Crystal; Symmetry; Case; Functional; Remark; Result
HP1-SiS2; -; -; N12-SX; -; computed bandgap energy 4.4 eV
tetragonal CuScTe2; I-42d, no. 122; -; SevenNet-0 (machine-learned potential); -; "elastic tensor component C44 12.01 GPa; ν_H 0.406; longitudinal wave speed c_L in a polycrystal 3.521 km/s; isotropic aggregate V_S 1.401 km/s; Debye temperature (elastic) 149.7 K"
YbBr2; P-3m1; -; r2SCAN+rVV10; 4f levels left out; orientationally averaged effective hole mass (harmonic average) 0.973 mₑ
rhombohedral Hf2TaSe6; R-3, no. 148; -0.8% biaxial strain in the (0001) plane; r2SCAN+D3(BJ); -; volume 24 Å^3/atom